First-principles data

Within r²SCAN+rVV10, monoclinic Cs2Pb2S3 (P21/c, no. 14) is found to have an energy above hull (E_hull) of 10 meV/atom, a cohesive energy of 3.39 eV/atom, a density of 5.24 g/cm³ and a formation energy with SOC of -0.917 eV/atom. orthorhombic Ag6AuZn (Amm2, no. 38) was studied in r²SCAN, where its lightness in the CIE L*a*b* color space equals 96, its a* value equals -2, its b* (CIELAB color) equals 5 and its chroma C* equals 5. Within r²SCAN+U shifted to the HSE06 gap, monoclinic Pb2V5O12 (P2/c, no. 13) is found to have an optical absorption edge at 1 μm⁻¹ (direct transitions only) of 3.39 eV, a calculated absorption edge offset above E_g of 0.05 eV, an optical absorption edge at 10 μm⁻¹ (direct transitions only) of 5.01 eV, an absorption coefficient at 589 nm from direct transitions of 0.00 per μm and a η_max of an ideal 0.5 μm thick solar cell (direct transitions only) of 1.8 %. triclinic CuV2F12 (P-1, no. 2) was studied in r²SCAN+U+rVV10, where its formation enthalpy equals -2.61 eV/atom.